Within r2SCAN, the ordered inverse spinel dizinc titanate(001) surface (terminated by a half layer of Zn over O) is found to have a shift of the outer Zn atoms toward the vacuum, relative to the slab midplane of -0.69 Å.

A (010) slab of BaNb2O6 (barium metaniobate) (space group Pmma) (terminated by a half layer of BaO2 over Nb2O4) was studied in r2SCAN, where its shift of the outer Ba atoms toward the vacuum, relative to the slab midplane equals -0.09 Å and its shift of the outer O atoms toward the vacuum, relative to the slab midplane equals 0.12 Å.

the SbP2O6(110) surface (space group Cmcm) (terminated by O over P) was studied in r2SCAN, where its shift of the outer O atoms toward the vacuum, relative to the slab midplane equals -0.14 Å.

A (110) slab of argutite (germanium(IV) oxide) (terminated by O over Ge2O2) was studied in r2SCAN, where its shift of the outer O atoms toward the vacuum, relative to the slab midplane equals 0.06 Å.

Within r2SCAN, the ScInO3(121) surface (space group Pnma) (terminated by O over 3 O) is found to have a shift of the outer O atoms toward the vacuum, relative to the slab midplane of -0.11 Å.

the epsilon-Au3In(010) surface (terminated by a half layer of Au over AuIn) was studied in r2SCAN, where its shift of the outer Au atoms toward the vacuum, relative to the slab midplane equals -0.36 Å.

A (001) slab of W4O10(PO4) (space group P212121) (terminated by O over WO, O, O and W) was studied in r2SCAN, where its shift of the outer O atoms toward the vacuum, relative to the slab midplane equals 0.51 Å.

Within r2SCAN, the Fe2MnGa(112) surface (space group I4/mmm) (terminated by Fe2MnGa over Fe2MnGa) is found to have a shift of the outer Ga atoms toward the vacuum, relative to the slab midplane of 0.16 Å, a shift of the outer Mn atoms toward the vacuum, relative to the slab midplane of 0.16 Å and a shift of the outer Fe atoms toward the vacuum, relative to the slab midplane of -0.10 Å.

the Gd6MoO12(0001) surface (space group R-3) (terminated by 3 O over 3 O and 3 Gd) was studied in r2SCAN, where its shift of the outer O atoms toward the vacuum, relative to the slab midplane equals -0.11 Å.

Within r2SCAN, the Ruddlesden–Popper Ba3Sn2O7(001) surface (terminated by O over Ba) is found to have a shift of the outer O atoms toward the vacuum, relative to the slab midplane of -0.02 Å.

Within r2SCAN, the (111) surface of AgAuZn2 (space group Fm-3m) (ending in half a plane of Ag over Zn) is found to have a shift of the outer Ag atoms toward the vacuum, relative to the slab midplane of -0.25 Å.

the Ca2MnAlO5(110) surface (space group Ima2) (terminated by a half layer of Mn over CaO) was studied in r2SCAN, where its shift of the outer Mn atoms toward the vacuum, relative to the slab midplane equals -0.14 Å.

Within r2SCAN, the X1-lanthanum monosilicate(10-1) surface (terminated by O over 2 O) is found to have a shift of the outer O atoms toward the vacuum, relative to the slab midplane of -0.06 Å.

the Sr2ZnBi2(011) surface (space group Ibam) (terminated by Bi over Sr) was studied in r²SCAN+rVV10, where its shift of the outer Bi atoms toward the vacuum, relative to the slab midplane equals 0.16 Å.

Within r2SCAN, the Ag4Cu3F10(001) surface (space group I4/mmm) (terminated by F over Ag) is found to have a shift of the outer F atoms toward the vacuum, relative to the slab midplane of -0.02 Å.

The (100) surface of Cu2HfIn (space group Fm-3m) (ending in half a plane of Cu over HfIn) was studied in r2SCAN, where its shift of the outer Cu atoms toward the vacuum, relative to the slab midplane equals -0.24 Å.

Within r²SCAN+rVV10, the PbC2O4·2H2O(011) surface (space group Pnma) (terminated by H (out of OH) over O (out of OH) and H) is found to have a shift of the outer H atoms toward the vacuum, relative to the slab midplane of -0.71 Å.

Within r2SCAN, the Nb2VC2(20-1) surface (space group C2/m) (terminated by Nb over NbC2) is found to have a shift of the outer Nb atoms toward the vacuum, relative to the slab midplane of -0.12 Å.

Within r2SCAN, the Sc4C3(110) surface (space group I-43d) (terminated by a half layer of C over C and Sc) is found to have a shift of the outer C atoms toward the vacuum, relative to the slab midplane of -0.44 Å.

Within r2SCAN, the TiVInC(10-11) surface (space group P-3m1) (terminated by a half layer of Ti over a half layer of C, In, V, a half layer of Ti and C) is found to have a shift of the outer Ti atoms toward the vacuum, relative to the slab midplane of -0.21 Å.

Within r2SCAN, a (10-10) slab of V2C (vanadium hemicarbide) (space group P-3m1) (terminated by V over C) is found to have a shift of the outer V atoms toward the vacuum, relative to the slab midplane of -0.27 Å.

Within r2SCAN, the orthorhombic iron disilicide(110) surface (terminated by Si over Si and Si) is found to have a shift of the outer Si atoms toward the vacuum, relative to the slab midplane of -0.17 Å.

Within r2SCAN, the Sc2GeO5(100) surface (space group C2/c) (terminated by O over ScO, GeO, ScO, O, O, ScO, GeO, ScO, O, O and ScO) is found to have a shift of the outer O atoms toward the vacuum, relative to the slab midplane of 0.10 Å.

Within r2SCAN, the Cr2P5O16(100) surface (space group P2/c) (terminated by a half layer of O over a half layer of O and O) is found to have a shift of the outer O atoms toward the vacuum, relative to the slab midplane of -0.03 Å.